Calculated properties

gaseous LuBr, name: lutetium monobromide | PBE0-D3(BJ)//ωB97X-D3(BJ) (remark: not checked against measurements; includes a large, rough spin-orbit shift; more diffuse functions might bind the anion more) | electron affinity E(optimized neutral) − E(optimized anion) 0.50 eV | anion vertical detachment energy 0.51 eV
gaseous ZnCl(NMe3), name: chloro(trimethylamine)zinc | ωB97M-V//ωB97X-D3(BJ) (remark: not checked against measurements) | adiabatic electron affinity (optimised anion fragmented but still loosely held together) 1.61 eV